Computed values

cubic Y2O3 (space group Ia-3), Ge on Y's site next to interstitial O, charge 0, spin 1/2, on the Y site with 6 O at a mean 2.28 Å, about C1 symmetry, nucleus: O with 4 Y at 2.23 to 2.42 Å and 1 O at 2.53 Å, 2.53 Å from the atom with the most spin by PBEsol on HSE06 geometries (remark: this charge is never the stable one) -> ¹⁷O Fermi contact term -14.4 MHz, anisotropic part b of the ¹⁷O hyperfine interaction (A∥ = a_iso + 2b) -13.0 MHz, ¹⁷O nuclear quadrupole coupling e²Qq/h -0.92 MHz, spin-up minus spin-down electron count in the atom's Voronoi cell 0.081 electrons
α-cristobalite SiO2(101) with 4.9 single silanols per nm², band of the bend of HfH bonded to four O (one mode per cell) at the reacting site after the step O-Hf(OMe)3* → O-HfH(OMe)2* + H2C=O (earlier: Hf(OMe)4 monomer binds at O-H and loses OMe as MeOH), 1.6 nm² cell by r²SCAN+rVV10 (remark: such values missed their lab check in r2SCAN+rVV10; the product may have lower forms) -> harmonic normal-mode frequency 645 cm⁻¹, harmonic freq. (deuterated, H → D) 454 cm⁻¹
RuSi (space group Pm-3m), Mo on Ru's site, rich limits set by the pure elements or spontaneous vacancies, ignoring other compounds by RPBE on r²SCAN geometries (remark: not checked against measurements; may not be converged with the cell's size) -> solution energy of Mo under Ru-rich conditions, relative to bulk Mo -0.04 eV, solution energy of Mo under Si-rich conditions, relative to bulk Mo -0.51 eV
polar orthorhombic (Pca21) HfO₂ with Sc on 6.25% of the cation sites and H on 3.12% of the anion sites, stress-free, one SQS (Hf₃₀Sc₂O₆₂H₂), homogeneous switching, polar layers become spacers and spacers become polar by r²SCAN+rVV10 (remark: this method missed its lab check; another path to the same state is lower; real films switch at far lower fields) -> intrinsic switching field from the maximum slope of the energy path, forward 18.8 MV/cm, intrinsic switching field from the maximum slope of the energy path, backward 15.8 MV/cm
α-PdCl₂ (110), reaction Pd(NMe3)* + NMe3(g) → Pd(NMe3)2* at a top Pd atom (originally bonded to 4 Cl), 1.55 nm^2 surface supercell by r²SCAN+rVV10 (remark: not checked against measurements; a state may be metastable) -> reaction energy for uptake of the ligand -0.54 eV
HfN (space group Fm3̄m), Os_N by optB86b-vdW on r²SCAN geometries (remark: not checked against measurements) -> E_sol(Os) vs. bulk Os and N₂ 8.46 eV
dissociation of adsorbed CH₃CH₂OH into adsorbed CH₂CH₂OH and H on CH₂CHCH₂-precovered Rh(111) (3.0 CH₂CHCH₂ per nm²), cell cross-section 1.01 nm^2 by rev-vdW-DF2 (remark: this method missed its lab check on clean surfaces' barriers; it binds differently on the clean surface) -> coverage-induced shift of the transition-state energy from its clean-surface value, both relative to the gas phase 0.40 eV
InGaZnO₄ (amorphous, quench rate = 270 K/ps), In atom (neighbours O at 2.03, 2.18, 2.19, 2.20, 2.23 and 2.28 Å; nearest metal Ga at 3.11 Å; 4.41 Å from the defect) at an O vacancy with one H 3.7 Å away (charge 0; as H on metal; the missing O was bonded to 2 In and 1 Ga; the metals nearest to the vacant site are In at 2.0 Å, Zn at 2.2 Å, Zn at 2.6 Å, Zn at 2.7 Å and Ga at 2.9 Å) by HSE06 on r²SCAN geometries (remark: not checked against measurements; a learned potential made the glass; it may ionize in a larger cell; this method's Ga and In couplings were 30 to 70% too small in two measured radicals; the isotropic part lacks core polarization) -> isotropic ¹¹⁵In HFCC 105 MHz, principal ¹¹⁵In hyperfine coupling constant of least magnitude 102 MHz, principal hyperfine parameter A_ii of ¹¹⁵In (second largest in magnitude) 102 MHz, ¹¹⁵In hyperfine interaction along the principal axis of strongest coupling 111 MHz
8-cation-layer unsupported (100) slab of polar Pmn2_1 HfO₂, orientation given for a 3.4 × 5.1 × 3.8 Å bulk cell, each surface carrying 3 adsorbed H₂O per 39 Å² by r²SCAN+rVV10 (remark: not checked against measurements) -> relative energy ΔE taking the bulk m-phase (P21/c) and isolated H₂O at 0 K as zero 95.4 meV per cation, E(parent bulk) − E(monoclinic P21/c bulk) 109.9 meV per cation
β-Si₃N₄(0001) surface with 6.0 NH₂ groups and 6.0 NH groups per nm², etch step (*N)2(*NH)Si(OCH3) + HCl(g) → (*N)2(*NH)SiCl + CH3OH(g) (HCl replacing OCH3), supercell cross-section 1.50 nm² by transition-state theory on rev-vdW-DF2//r²SCAN+rVV10 (remark: r2SCAN+rVV10 missed its lab check on barriers; a higher saddle may lie on the way; a proton is already shared or passed in the adsorbed state; the saddle may be that of another motion) -> log10 of the rate constant in s⁻¹ for passage from the adsorbed state through the TS at 25 °C -22.6, log10 of the rate constant in s⁻¹ for passage from the adsorbed state through the TS at 250 °C -7.0, log10 of the rate constant in s⁻¹ for passage from the adsorbed state through the TS at 600 °C 1.3
gaseous NiO, name: nickel monoxide by G0W0@ωB97X-D3(BJ)//ωB97X-D3(BJ) (remark: not checked against measurements) -> E_B of occupied level 7 (numbered from the HOMO, degenerate levels grouped) 12.2 eV, E_B of occupied level 8 (numbered from the HOMO, degenerate levels grouped) 13.1 eV, E_B of occupied level 9 (numbered from the HOMO, degenerate levels grouped) 13.3 eV, E_B of occupied level 10 (numbered from the HOMO, degenerate levels grouped) 26.0 eV, E_B of occupied level 11 (numbered from the HOMO, degenerate levels grouped) 27.9 eV
aqueous species Pb(C₃H₂O₄)(OH)(H₂O)₄⁻, pentagonal pyramidal, singlet, ligand bound by 1 carboxyl O; ligand, in any protonation state: malonate by ωB97M-V/SMD//B3LYP-D4 with 12 explicit outer waters -> total IAO charge of the explicit outer hydration shell -0.32 e